Simulation summary

r2SCAN + T-matrix run on 3C-SiC in F-43m, Au on C's site, charge +1 (remark: not checked against measurements; the defect's scattering is probably a little low; a charged defect's resonance can depend on the cell's size; rough, as its electronic state depends on the k-points) finished: first (lowest) phonon-scattering resonance frequency, from phase shifts, whether sharp or broad = 2.8 THz